| crystal | symmetry | case | functional | remark | result |
|---|---|---|---|---|---|
| reaction Al(N(CH3)2)3* → Al(N(CH3)2)2* + N(CH3)2* on Al/Cu-terminated η2-CuAl(001) (axes b < c < a) | - | - | RPBE//rev-vdW-DF2 | - | intrinsic activation energy of the surface step, from the adsorbed reactant 0.78 eV; apparent activation energy relative to the gas-phase reactant -0.56 eV |
| CH4* dissociation to CH3* and H* on the Al/Co-terminated CoAl(110) surface at a preadsorbed Al(CH3) coverage of 6.6 nm⁻² | - | slab area 0.91 × 10⁻¹⁴ cm² per cell | rev-vdW-DF2 | this method missed its lab check on clean surfaces' barriers; the layer rearranges into a higher form than its reference, and a lower one may exist; the barrier may be too high, as the path starts above the reactants' lowest state | reverse reaction barrier with respect to separately adsorbed products 0.56 eV |
| non-crystalline Ga2O3 | - | O atom (bonded to 3 Ga; 2.77 Å from the defect) (the lower in coupling of 2 such) at interstitial H (charge -1; as H on metal; nearest metals Ga at 1.6 Å, Ga at 2.5 Å, Ga at 3.0 Å, Ga at 3.2 Å and Ga at 3.3 Å) | HSE06 on r2SCAN geometries | such values missed their lab check; a learned potential made the glass; usually not the lowest form at this charge; includes a lasting rearrangement of the glass | ¹⁷O quadrupolar coupling constant C_Q 6.57 MHz |
| OsAl | Pm-3m | scandium substituting for osmium (Sc_Os), rich limits from the elemental reference phases or the onset of spontaneous vacancy formation, neglecting secondary compound phases | optB86b-vdW on r2SCAN geometries | not checked against measurements | solution energy of Sc under Os-rich conditions, relative to bulk Sc 0.02 eV; solution energy of Sc under Al-rich conditions, relative to bulk Sc -0.72 eV |
| niobium mononitride | P-6m2 | vacancy-mediated migration of osmium, replacing niobium, with a niobium-site vacancy as its partner | RPBE on r2SCAN geometries | the same calculation in r2SCAN missed its lab check | activation energy of diffusion at a fixed vacancy concentration 2.09 eV |
| zinc-blende GaAs | F-43m | Ni on Ga's site, in its lowest form at each charge | DD-r2SCAN | - | relaxation volume (charge state -2, electron reservoir at the VBM) -4.7 Å^3; relaxation volume (charge state -2, electron reservoir at the CBM) -41.0 Å^3; dΔE_f/dε for (001) in-plane biaxial strain (positive in tension), q = -2, ε_F = 0 at the VBM 25 meV/%; dE_f/dε for uniaxial stress ∥ [110] (ε > 0 in tension, q = -2, E_F = E_VBM, min. over orientations) 0 meV/%; upper limit over orientations of the formation energy vs. tensile strain slope, uniaxial stress along [110], charge -2, Fermi energy at the valence band edge 24 meV/% |
| gaseous AsH2(SiH3) | - | name: (silyl)arsine | G0W0@ωB97X-D3(BJ)//ωB97X-D3(BJ) | not checked against measurements | ionization energy of occupied level 7, counted from the highest, degenerate levels grouped 20.5 eV |
| tetragonal rutile stannic oxide | - | zinc–vacancy defect pair (Zn_Sn–V_O), charge +1, spin 1/2, about Cs symmetry, nucleus: Sn with 6 O at 2.04 to 2.08 Å, 4.77 Å from the atom with the most spin, mean of 2 alike | r2SCAN on HSE06 geometries | the isotropic part lacks core polarization | Fermi contact term of the ¹¹⁹Sn hyperfine interaction 26.9 MHz; anisotropic ¹¹⁹Sn hyperfine coupling constant b (A∥ = a + 2b) -1.24 MHz |
| H-terminated Si(100)-(2×1) with one H per dimer atom | - | reaction Si-H* + Fe(iPr-amd)2 → Si-Fe(iPr-amd)* + HiPr-amd (ligand exchange on a hydrogen-ended surface; iPr-amd = N,N'-diisopropylacetamidinato), slab model with a 1.18 nm² lateral cell | RPBE//r2SCAN+rVV10 | not checked against measurements | overall barrier height, largest energy difference between any state and a later, higher one, counting desorption 2.77 eV |
| CH3F on Hf/N-terminated HfN(100) | - | - | optB88-vdW//rev-vdW-DF2 | the same calculation in rev-vdW-DF2 missed its lab check on binding energies | Gibbs free energy change on adsorption (harmonic) at 200 °C and 10 Pa 0.53 eV; Gibbs free energy change on adsorption (harmonic) at 300 °C and 10 Pa 0.74 eV; Gibbs free energy change on adsorption (harmonic) at 400 °C and 10 Pa 0.95 eV |
| HfC | Fm-3m | Li migration by the interstitial mechanism | r²SCAN | - | Q_Bader(Li), lowest-energy state 0.77 e; m_Li, lowest-energy state 0 Bohr magnetons; relaxation volume in the lowest-energy state 8.0 Å^3; shortest Li–C interatomic distance in the most stable configuration 1.99 Å; shortest Li–Hf interatomic distance in the most stable configuration 2.19 Å |
| shorted metal-ferroelectric-metal structure of Pca2_1 HfO2(001) with W(110) as top and bottom electrodes | - | 8 cation planes thick, bcc W strained to fit the film, abrupt single-domain model, polarization counted from cubic fluorite, with 1/2 O added and 1/2 H added for each outermost cation at its top interface, polarized toward the top interface, planes counted from the interface that the polarization points away from | r2SCAN+rVV10 | not checked against measurements | mean QTAIM charge of the cations in cation plane 7 2.65 e; mean QTAIM charge of the cations in cation plane 8 2.49 e |
| zinc-blende ZnS | F-43m | vacancy of S next to interstitial H, charge +1, C2v symmetry, local vibrational mode: the 3rd highest of 3, a bend or wag of H across its bonds to Zn and Zn | PBEsol at r2SCAN's lattice | - | ω_harm (64-site cell, 1 k-point) 594 1/cm |
| monoclinic zirconium oxide | P21/c | carbon at an interstitial site (C_i), spin magnetic moments of 0 and 1 μB in charge states 0 and -1, respectively, metastable in charge state 0 | HSE | one charge is never the lowest (negative U); the host also self-traps holes; such energies were too low in their lab check | vertical emission energy for radiative capture of a hole by the defect in charge state -1 2.20 eV; vertical photoionization energy for hole emission from charge state 0 5.14 eV |
| RuF5 adsorbed on Al/Ru-terminated RuAl(110) | - | - | r2SCAN+rVV10//rev-vdW-DF2 | the same calculation in rev-vdW-DF2 missed its lab check on binding energies; the slab's lower magnetic state isn't used | Gibbs free energy change on adsorption (harmonic) at 200 °C and 10 Pa -4.15 eV; Gibbs free energy change on adsorption (harmonic) at 300 °C and 10 Pa -3.86 eV; Gibbs free energy change on adsorption (harmonic) at 400 °C and 10 Pa -3.58 eV |
| the gas-phase dissociation MnCp(CO)2(OH2) → Mn(CO)2(OH2) + Cp | - | - | r2SCAN-D4//ωB97X-D3(BJ) | not checked against measurements; the double hybrid and the other functionals disagree | bond strength (BDE, 0 K) 4.06 eV |
| amorphous In-Ga-Zn oxide (In:Ga:Zn = 4:1:1) | - | O atom (of a hydroxyl; neighbours In at 2.15 Å (which has 6 O), In at 2.16 Å (5 O); H at 0.978 Å; 0.98 Å from the defect) at interstitial H (charge -1; as a hydroxyl; nearest metals In at 2.6 Å, In at 2.7 Å, In at 2.8 Å, Zn at 3.2 Å and In at 3.2 Å) | HSE06 on r2SCAN geometries | such values missed their lab check; a learned potential made the glass; it may ionize in a larger cell; metals trap two of the electrons, and in HSE06 such forms are almost never as stable as charge +1 | ¹⁷O quadrupolar coupling constant C_Q -6.23 MHz; quadrupolar asymmetry parameter η_Q 0.78 |
| Q³ α-cristobalite SiO2(101) surface (4.9 SiOH nm⁻²) | - | gain peak (mostly the bend of OH bonded to Hf and Si) in the infrared difference spectrum (after less before, reacting groups only, field normal to the surface, 20 cm-1 line width) of the step O-HfI3* + H → O-HfI2* + HI (earlier: HfI4 binds at O-H and loses I as HI), computational cell 1.6 nm² in area | r2SCAN+rVV10 | not checked against measurements; the product may have lower forms | IR band strength gained per cell, quoted for a single line with the same peak height 110 km/mol |
| niobium metal | Im-3m | unsupported (110) film with a thickness of 1.17 nm, made, thickness: 5 atomic layers, adsorbate: O (ordered, top side only), coverage: 6.4 atoms/nm² | r²SCAN | - | relaxed interlayer spacing d_1,2 (layers numbered from the top) 2.349 Å; relaxed interlayer spacing d_2,3 (layers numbered from the top) 2.321 Å; relaxed interlayer spacing d_3,4 (layers numbered from the top) 2.358 Å |
| GaS 4-layer slab, AbbA/BccB/CbbC/AccA stacking | - | stacking notation starts at the bottom, capitals mark anions | DFT-LDA | not checked against measurements | in-plane lattice parameter a constrained to the monolayer value 3.532 Å; electrostatic potential difference (vacuum above minus vacuum below) 0.0 mV; OOP 2D polarization (positive when pointing up) 0.000 pC/m |
| AlBr2Cl* on Al-terminated D0₂₃ (tI16) ZrAl3(110) | - | - | r2SCAN+rVV10//rev-vdW-DF2 | the same calculation in rev-vdW-DF2 missed its lab check | ΔE_ads (negative for stable adsorption) -2.40 eV; formation energy relative to Al(s), HBr(g), HCl(g) and H2(g) -5.52 eV |
| elemental tin | I41/amd | β-tin-type (A5) structure, tensile loading along [100] with all remaining stresses relaxed to zero | r²SCAN | - | initial modulus of elasticity 45 GPa |
| vacant Ga site near the interface of Al2O3 on a GaAs(001) substrate with Ga termination | - | 6.1 Å into the GaAs from interface 1, the upper cation-terminated (001) face of GaAs against Al2O3, at a site bonded to 4 As, Fermi level at the VBM of GaAs, against α-Ga | r²SCAN | one site in one model; not converged with the cell's size; not checked against measurements | formation energy for a defect charge of -2 3.93 eV; formation energy for a defect charge of -3 4.46 eV |
| amorphous In-Ga-Zn-O (In:Ga:Zn = 3:2:1) | - | In atom (bonded to 6 O at 2.07 to 2.48 Å), defect-free, melt-quenched sample 5 | r2SCAN with semicore states | such values missed their lab check, which had only other elements; a learned potential made the glass | nuclear quadrupole interaction constant C_Q(¹¹⁵In) 300 MHz |
| alpha-gallium(III) nitride | - | arsenic at an interstitial site (As_i), in the q = +3 charge state | GGA-PBEsol | - | 4th shortest As–Ga interatomic distance 2.56 Å |
| bare Rh(111) | - | band of the C-C stretch of CH bonded to two C and Ru (the higher in wavenumber of 2 such; 2 modes per cell) at the reacting site after the step RuCp2 → Ru(C5H5)* + C5H5*, 1.0 nm² cell | rev-vdW-DF2 | the product may have lower forms | average length of the stretching bonds 1.432 Å |
| hydroxyl-terminated α-Al2O3(0001) at a bridging OH coverage of 15.3 nm⁻² | - | surface O atom (bonded to 2 Al, and to Zr of the adsorbate; level with the adsorbate-free surface's top heavy atom; one of 2 alike) beside the adsorbed product of the step O-H* + O-ZrCl3* → (O)2ZrCl2* + HCl (earlier: ZrCl4 binds at O-H and loses Cl as HCl), adsorption density 0.73 nm⁻² | PBEsol ΔSCF on r2SCAN+rVV10 geometries | its lab check passed, but had no case like this; the product may have lower forms | E_B(O 1s) − E_B(substrate O 1s) 0.00 eV |
| SiOCN glass (H atomic fraction 11%, model stoichiometry Si40O40N18C10H14) | - | reaction Si-O + HBr → Si-Br + H-O of one molecule with one Si-O bond, at a single typical bond 1.61 Å long, where the attacked Si has 2 Si–O, 1 Si–N and 1 Si–C bonds and the leaving O has 2 O–Si bonds 152° apart | r2SCAN on r2SCAN+rVV10 geometries | not checked against measurements; the glass is a bond-switching model | encounter complex energy relative to the infinitely separated molecule and glass -0.20 eV |
| substitutional Cl on the O site in amorphous Ga-Zn-O (Ga:Zn = 5:1) | - | on a fourfold-coordinated O site with Ga (1.90, 1.92 Å) and Zn (2.01, 2.12 Å) neighbors in the defect-free host | r²SCAN | a learned potential made the glass; not checked against measurements; one site in one model | Fermi level, counted upwards from the conduction band minimum, at which the ion takes two electrons and parts into a neutral O vacancy and a distant ion (charge +1) 0.02 eV |
| gas-phase abstraction reaction of SiF4 with SiCl3 to give SiF3 and SiCl3F | - | - | ωB97X-D3(BJ) | - | length of the new silicon–fluorine bond in the second reaction product 1.58 Å; Mayer bond order of the new Si-F bond in the second product 1.18; Hirshfeld charge on Si in the second product 0.42 e |
| (-111)-oriented monoclinic HfO2 after surface hydroxylation (2.3 × 10¹⁴ terminal and 2.3 × 10¹⁴ bridging OH groups/cm²) | - | surface Hf atom (bonded to 6 O, and to C of the adsorbate; 1.6 Å below the adsorbate-free surface's top heavy atom) beside the adsorbed product of the step O-H* + AlMe3 → O-AlMe2* + CH4, adsorption density 0.76 nm⁻² | PBEsol ΔSCF on r2SCAN+rVV10 geometries | its lab check passed, but had no case like this; the product may have lower forms; less sure for a transition metal in a compound | E_B(Hf 4f7/2) − E_B(substrate Hf 4f7/2) 0.20 eV |
| polar orthorhombic (Pca21) ZrO2 with Si on 3.12% of the cation sites and Ti on 3.12% of the cation sites | - | stress-free, one quasi-random Zr30SiTiO64 cell, single domain, axis 1 the long one and 3 along the polarization as counted from fluorite | r2SCAN+rVV10 | not checked against measurements; the polar phase is strongly distorted | 31 component of the piezoelectric stress tensor e 0.10 C/m²; 32 component of the piezoelectric stress tensor e -2.69 C/m²; 15 component of the piezoelectric stress tensor e -0.10 C/m²; 24 component of the piezoelectric stress tensor e 1.33 C/m² |